Formula; Case; Theory; Remark; Result
alpha-GaN; defect pair of substitutional Cd on the Ga site and substitutional Mn on the Ga site, charge +1, spin 1, about Cs symmetry, nucleus: Ga with 4 N at 1.92 to 2.02 Å, 3.19 Å from the atom with the most spin, mean of 2 alike; r²SCAN on HSE06 geometries; "the isotropic part lacks core polarization; in a test radical the isotropic part was over 25% off the all-electron value"; "Fermi contact term for ⁶⁹Ga 28.7 MHz; Ga-69 dipolar hyperfine constant A_dip (A∥ = A_iso + 2A_dip) 2.19 MHz"
w-AlN; substitutional Ag on the Al site, charge +1, spin 3/2, about C3v symmetry, nucleus: Al with 4 N at 1.88 to 1.89 Å, 3.14 Å from the atom with the most spin, mean of 3 alike; PBEsol on HSE06 geometries; -; "²⁷Al C_Q 3.12 MHz; local spin population from Voronoi analysis 0.005 electrons"